Computed values

| Formula | System | Method | Remark | IP [eV] |
|---|---|---|---|---|
| In3GaSe3S | nanosheet, biaxial strain ε∥ = +1.5% | PBEsol | - | 5.96 |
| In5GaSe6 | sheet, +2.4% biaxial strain in its plane | rVV10 | - | 5.92 |
| ScGe2SbS5 | nanosheet, biaxial strain ε∥ = +1% | PBEsol | doubtful | 6.50 |
| Mg2SnBr6 | nanosheet, biaxial strain ε∥ = +1.6% | PBEsol | - | 6.35 |
| AlCl3 | nanosheet, biaxial strain ε∥ = +2% | LDA | - | 8.09 |
| ordered W0.5Mo0.5Se2 | nanosheet | HSE06 | - | 5.60 |
| MoWTe4 | sheet, +1.5% biaxial strain in its plane | r2SCAN | - | 4.97 |
| PdPtSe2S2 | nanosheet, uniaxial strain of +1.5% parallel to the shortest primitive vector | PBEsol | - | 5.35 |
| TiCl3 | sheet | r2SCAN | - | 5.70 |
| ordered InTe0.25S0.75 | nanosheet, biaxial strain ε∥ = +2% | HSEsol | doubtful | 6.12 |
| WSSe | nanosheet | revPBE | doubtful | 4.97 |
| SnPt3S2Se6 | nanosheet, uniaxial strain of -1.6% parallel to the shortest primitive vector | PBE | - | 5.33 |